* Na5WSbSe8(210) surface [P-4]: r2SCAN+rVV10 surface formation energy 0.63 J m⁻²
* SrCo2Al9(20-21) surface [P6/mmm], no spin: r2SCAN surface formation energy 1.41 J m⁻²
* YbAlV2O8 [C2/m], (112) surface: r2SCAN surface formation energy 0.72 J m⁻²
* Hf7RuO16 [P1], (100) surface: r2SCAN (remark: may be polar) surface formation energy 1.40 J m⁻²